{"formula": "TlI", "case": "two-dimensional (2D) nanosheet, +1% in-plane biaxial strain", "xc": "HSE06@PBE", "electron affinity (EA) [eV]": 2.5}
{"formula": "GeSb2Se4", "case": "sheet, +2% uniaxial strain in its plane, at right angles to a shortest lattice vector", "xc": "r²SCAN", "remark": "doubtful", "electron affinity (EA) [eV]": 4.8}
{"formula": "HSnPO3", "case": "sheet", "xc": "SCAN", "electron affinity (EA) [eV]": 1.9}
{"formula": "Sb2SeTe2", "case": "two-dimensional (2D) nanosheet", "xc": "GGA-PBE", "electron affinity (EA) [eV]": 4.2}
{"formula": "ordered W0.5Mo0.5Se2", "case": "two-dimensional (2D) nanosheet", "xc": "PBE+SOC", "electron affinity (EA) [eV]": 3.8}
{"formula": "SnSe2", "case": "two-dimensional (2D) nanosheet, in the unit cell of SnS2", "xc": "GGA-PBE", "electron affinity (EA) [eV]": 5.0}
{"formula": "ZrSn3S8", "case": "two-dimensional (2D) nanosheet", "xc": "HSE", "electron affinity (EA) [eV]": 5.7}
{"formula": "GeBi2Te4", "case": "two-dimensional (2D) nanosheet", "xc": "revPBE", "remark": "doubtful", "electron affinity (EA) [eV]": 4.3}